Calculated properties

r2SCAN on r2SCAN+rVV10 geometries run on α-cristobalite SiO2(101) with 4.9 single silanols per nm², surface O atom (bonded to Si, and to Hf of the adsorbate; 0.3 Å below the adsorbate-free surface's top heavy atom) beside the adsorbed product of the step O-Hf(OMe)3* → O-HfH(OMe)2* + H2C=O (earlier: Hf(OMe)4 monomer binds at O-H and loses OMe as MeOH), coverage 0.61 per nm² (remark: the product may have lower forms) finished: Bader charge of O (ground state) = -1.45 e, Bader charge of O (with the core hole, counting its charge) = -0.82 e